{"compound": "CsMnBr3", "space_group": "P63/mmc", "system": "(10-10) surface, 13.1 Å film", "method": "r2SCAN+rVV10", "remark": "not the ground state", "ionisation energy [eV]": 5.13}
{"compound": "rhombohedral Hg4ZnSe2Te3", "space_group": "R3m", "system": "(11-20) face, slab thickness = 4.4 Å", "method": "DFT-LDA", "ionisation energy [eV]": 5.41}
{"compound": "SbSeO", "space_group": "C2", "system": "sheet, 1 layer", "method": "rev-vdW-DF2", "ionisation energy [eV]": 5.09}
{"compound": "monoclinic In3Ga2As4Sb", "space_group": "Cm", "system": "(010) face, slab thickness = 6.4 Å", "method": "HSE06 hybrid DFT", "ionisation energy [eV]": 5.28}
{"compound": "MgVO3", "space_group": "Cmcm", "system": "(110) surface, 9.3 Å film", "method": "DFT-LDA", "ionisation energy [eV]": 4.13}
{"compound": "rocksalt PbPo", "system": "(001) face, slab thickness = 9.9 Å", "method": "LAK", "ionisation energy [eV]": 4.44}
{"compound": "HfPtSe2Te2", "system": "atomically thin sheet", "method": "GAM", "remark": "doubtful", "ionisation energy [eV]": 4.71}
{"compound": "trigonal Zn3S2Se", "space_group": "P31m", "system": "(10-10) face, slab thickness = 11.5 Å", "method": "r2SCAN meta-GGA", "ionisation energy [eV]": 6.25}
{"compound": "MnTeMoO6", "system": "S substituting for O (3-fold site) in a sheet, 1 in 24", "method": "DFT (PBEsol)", "remark": "not the ground state; doubtful", "ionisation energy [eV]": 5.58}
{"compound": "monoclinic CuSnSbSe3", "space_group": "P21/m", "system": "(110) face, slab thickness = 10.7 Å", "method": "DFT (PBEsol)", "ionisation energy [eV]": 4.72}
{"compound": "tetragonal zirconium titanium oxide (ZrTiO4)", "space_group": "P-421m", "system": "(100) face, slab thickness = 4.7 Å", "method": "DFT (PBEsol)", "ionisation energy [eV]": 7.73}
{"compound": "monoclinic lead cadmium zinc selenide (PbCd2ZnSe4)", "space_group": "Cm", "system": "(010) face, slab thickness = 4.2 Å", "method": "HSEsol", "ionisation energy [eV]": 6.02}
{"compound": "tetragonal rubidium lithium chloride (RbLiCl2)", "space_group": "P4/nmm", "system": "(100) face, slab thickness = 4.7 Å", "method": "r2SCAN+rVV10", "ionisation energy [eV]": 6.88}
{"compound": "orthorhombic Hg2Zn3S2Te3", "space_group": "Imm2", "system": "(010) face, slab thickness = 4.2 Å", "method": "r2SCAN meta-GGA", "ionisation energy [eV]": 4.88}
{"compound": "Tl3In2I5", "space_group": "C2/m", "system": "(100) surface, 14.0 Å film", "method": "MS-B86bl", "remark": "doubtful: the cells may differ in a second way, such as a distortion that only some of them made, so their differences needn't come from the stated change", "ionisation energy [eV]": 5.28}
{"compound": "tetragonal Li2SrGeS4", "space_group": "I-42m", "system": "(100) face, slab thickness = 6.5 Å", "method": "SOGGA", "ionisation energy [eV]": 6.50}
{"compound": "trigonal MgCd3S3Se", "space_group": "P3m1", "system": "(11-20) face, slab thickness = 6.2 Å", "method": "DFT-LDA", "ionisation energy [eV]": 6.13}
{"compound": "monoclinic magnesium tin telluride (MgSn5Te6)", "space_group": "C2/m", "system": "(010) face, slab thickness = 13.2 Å", "method": "DFT (PBEsol)", "ionisation energy [eV]": 4.49}
{"compound": "monoclinic tungsten molybdenum sulfide (WMo4S10)", "space_group": "Cm", "system": "atomically thin sheet, 1 layer thick", "method": "rVV10", "ionisation energy [eV]": 6.03}
{"compound": "CdZn3S2Te2", "space_group": "P3m1", "system": "(11-20) surface, 6.2 Å film", "method": "MGGAC", "ionisation energy [eV]": 6.12}
{"compound": "Hf4ZrSe8Te2", "system": "neutral Zr-on-Hf antisite (site 2 of 4) in a sheet, 30-atom cell", "method": "sX-LDA", "remark": "doubtful: the cell may not be fully relaxed", "ionisation energy [eV]": 5.42}
{"compound": "orthorhombic gold indium telluride (AuInTe2)", "space_group": "Pccm", "system": "atomically thin sheet, 1 layer thick", "method": "HSE06+D3", "ionisation energy [eV]": 6.14}
{"compound": "monoclinic titanium telluride (Ti2Te3)", "space_group": "C2/m", "system": "(001) face, slab thickness = 17.3 Å", "method": "HSE06 hybrid DFT", "ionisation energy [eV]": 4.69}
{"compound": "monoclinic SbSeCl", "space_group": "C2/m", "system": "atomically thin sheet, 1 layer thick", "method": "PBEsol+D3(BJ)", "ionisation energy [eV]": 6.10}
{"compound": "monoclinic scandium indium nitride (Sc2InN3)", "space_group": "C2/c", "system": "(010) face, slab thickness = 14.4 Å", "method": "HISS", "ionisation energy [eV]": 4.96}
{"compound": "CsBr3", "space_group": "R-3m", "system": "(11-20) surface, 9.6 Å film", "method": "DFT (PBEsol)", "ionisation energy [eV]": 6.09}
{"compound": "tetragonal lithium oxide (Li2O)", "space_group": "P42/mnm", "system": "(100) face, slab thickness = 10.7 Å", "method": "DFT (PBEsol)", "ionisation energy [eV]": 3.24}
{"compound": "tetragonal Zr2N2O", "space_group": "I4/mmm", "system": "(100) face, slab thickness = 8.0 Å", "method": "r2SCAN meta-GGA", "ionisation energy [eV]": 4.88}
{"compound": "SnZnS2", "space_group": "Cm", "system": "sheet, 2 layers", "method": "DFT-LDA", "remark": "doubtful", "ionisation energy [eV]": 6.14}
{"compound": "CaAl2Te4", "space_group": "I422", "system": "(100) surface, 8.0 Å film", "method": "HSE06 hybrid DFT", "ionisation energy [eV]": 6.25}
{"compound": "monoclinic Pb3SnSe2Te2", "space_group": "Cm", "system": "(010) face, slab thickness = 11.0 Å", "method": "DFT (PBEsol)", "ionisation energy [eV]": 4.45}
{"compound": "trigonal Al2BPAs2", "space_group": "P3m1", "system": "(11-20) face, slab thickness = 9.4 Å", "method": "DFT (PBEsol)", "ionisation energy [eV]": 4.97}